With HISS, we obtain for a threefold-coordinated Si with a dangling bond and three Si neighbours near the interface of SiO2 with Si0.75Ge0.25(001) pseudomorphically strained to Si (0.8 Å into the Si0.75Ge0.25 from interface 2, total charge 0, reaction: Si• + NH3 → Si-NH2 + H) (remark: one path at one site in one model; the bonds that change differ from those named; the released atom ends up bonded, not free; the products have a lower arrangement; not checked against measurements) a final-state energy relative to the isolated neutral dangling bond and gas-phase NH3 of 0.61 eV.

With HSE06, we obtain for a dangling bond on a Si atom with two Si-Ge bonds and one Si-O bond near the interface of a HfO2/SiO2 gate stack on Si0.75Ge0.25(001) pseudomorphically strained to Si (0.4 Å into the Si0.75Ge0.25 from interface 4, the lower (001) face of Si0.75Ge0.25 against SiO2, total charge 0, reaction: Si• + NH3 → Si-NH2 + H) (remark: one path at one site in one model; the bonds that change differ from those named; the end was held apart, and is no minimum; the released atom ends up bonded, not free; not checked against measurements) a final-state energy relative to the isolated neutral dangling bond and gas-phase NH3 of 0.29 eV.

Calculations on a •Si≡Si_3 centre near the interface of Si(001)/SiO2/HfO2 (0.6 Å into the Si from interface 4, the lower (001) face of Si against SiO2, total charge 0, reaction: Si• + NH3 → Si-NH2 + H) with RPBE (remark: one path at one site in one model; the released atom ends up bonded, not free; the bonds that change differ from those named; the products have a lower arrangement; not checked against measurements) yield a final-state energy relative to the isolated neutral dangling bond and gas-phase NH3 of 1.67 eV.

Calculations on a Si dangling bond (backed by three O) near the interface of SiO2 on Si(001) (model 3) (3.6 Å into the amorphous SiO2 from interface 2, total charge 0, reaction: Si• + NH3 → Si-NH2 + H) with HISS (remark: one path at one site in one model; the bonds that change differ from those named; the products have a lower arrangement; not checked against measurements) yield a final-state energy relative to the isolated neutral dangling bond and gas-phase NH3 of -0.19 eV.

Calculations on a Si dangling bond (three C back bonds) near the interface of SiO2 with the polar faces of 4H-SiC (0.8 Å into the 4H-SiC from interface 1, the Si face, (0001), of 4H-SiC against SiO2, total charge 0, reaction: Si• + NH3 → Si-NH2 + H) with RPBE (remark: one path at one site in one model; an end point may not be fully relaxed; not checked against measurements) yield a final-state energy relative to the isolated neutral dangling bond and gas-phase NH3 of 2.84 eV.

With LC-ωPBE, we obtain for a near-interface Ge dangling bond with three O back-bonds at GeO2/Ge(001) (3.7 Å into the amorphous GeO2 from interface 2, total charge 0, reaction: Ge• + NH3 → Ge-NH2 + H) (remark: one path at one site in one model; the bonds that change differ from those named; an end point may not be fully relaxed; the end is hardly a minimum; the products have a lower arrangement; not checked against measurements) a final-state energy relative to the isolated neutral dangling bond and gas-phase NH3 of 1.25 eV.

With r2SCAN, we obtain for a Si dangling bond (backed by three Si, a model of the Pb1 centre) near the interface of Si4O5N2 on (001) silicon (1.0 Å into the Si from interface 2, total charge 0, reaction: Si• + NH3 → Si-NH2 + H) (remark: one path at one site in one model; the bonds that change differ from those named; the released atom ends up bonded, not free; not checked against measurements) a final-state energy relative to the isolated neutral dangling bond and gas-phase NH3 of 0.49 eV.